tetragonal silver copper indium sulfide AgCuIn2S4 (I-42m) (at T = 300 K) was studied in r2SCAN, where its κL along a in a single 100 nm grain equals 1.9 W/m·K, its intragrain lattice thermal conductivity along b for a grain size of 100 nm equals 1.9 W/m·K and its κL along c in a single 100 nm grain equals 1.2 W/m·K.